DFT results

Task: estimate the r²SCAN+rVV10 result for the reaction Ge-Se + HCl → Ge-Cl + H-Se of one molecule with one Ge-Se bond in amorphous GeSe2 (at one 2.44 Å bond picked for a low transition state, with the attacked Ge bonded to 2 Se, and the leaving Se to 2 Ge at an angle of 94° to the bond, with the molecule beside it, before it reacts) (remark: a learned potential made the glass).
Answer: distance from the attacked Ge to the leaving Se 2.49 Å, distance from the attacked Ge to the molecule's Cl 4.48 Å, distance from the molecule's Cl to the transferred H 1.33 Å and distance from the leaving Se to the transferred H 2.11 Å

Task: estimate the spin-polarized r²SCAN+rVV10 on geometries relaxed without spin result for a shorted capacitor of polar (Pca21) Hf0.5Zr0.5O2 (001) between N-ended HfN(111) electrodes (8 cation planes thick, ordered alloy, rock-salt HfN strained to fit the film, abrupt single-domain model, polarization counted from cubic fluorite) (remark: the same calculation in r2SCAN+rVV10 missed its lab check; the electrode is strained by up to 5.3%; an electrode reconstructed; sensitive to spin; includes any change in the interface's bonding).
Answer: change in the electron barrier on polarization switching (pointing away from the electrode minus toward it) 0.68 eV